First-principles data

Crystal & Case & Functional & Length of the bond between Cd and the carboxyl O of the ligand [Å] & Shortest bond length from Cd to the ligand's alcohol OH [Å] & Longest bond length from Cd to the ligand's alcohol OH [Å] & Cd–O(hydroxide) bond distance [Å] & d_min(Cd–OH2) [Å] & max. cadmium–water bond length r(Cd–Ow) [Å] \\
\hline
[Cd(C4H4O6)(OH)(H2O)2]⁻(aq) & distorted octahedral, singlet, ligand bound by 2 alcohol OH and 1 carboxyl O, protonated at coordinated alcohol O ×2; ligand, in any protonation state: L-tartrate & B3LYP-D4/C-PCM with no outer waters & 2.323 & 2.425 & 2.561 & 2.142 & 2.378 & 2.383 \\